Calculated properties

elementary step Ru(CH₃C(O)CHC(CH₂)O)(ads) → Ru(ads) + CH₃C(O)CHC(CH₂)O(ads) on the Ru(101̄1) surface; rev-vdW-DF2; Ru–O distance in the transition state, breaking bond: 2.81 Å; magnitude of the imaginary vibrational wavenumber at the saddle point, slab kept rigid: 71 cm-1; Bader charge on the adsorbate in the transition state (net): -1.06 e; ZPE correction to the forward barrier: -0.06 eV